Calculated properties

crystal  system  theory  remark  height relative to the topmost heavy atom of the surface before adsorption [Å]
clean m-HfO$_{2}$(001)  Cl atom (bonded to Ta; Cl-Ta 2.31 Å) of intact adsorbed TaCl5, adsorbed at a surface density of 0.95 × 10¹⁴ per cm²  r2SCAN+rVV10  the surface is metastable, as it has a lower form; at best metastable, as a reacted form is lower  3.9